DFT results

When C₈H₁₅NO₆ (P1, No. 1) is calculated with r2SCAN+rVV10, the closest H–O contact distance is 1.01 Å, the closest H–N contact distance is 1.03 Å, the closest C–H contact distance is 1.09 Å and the closest C–O contact distance is 1.22 Å.
When K₃CeBi₂Se₆ (C2/m, No. 12) is calculated with r2SCAN+rVV10, the closest Bi–Se contact distance is 2.96 Å, the closest Ce–Se contact distance is 2.99 Å and the closest K–Se contact distance is 3.27 Å.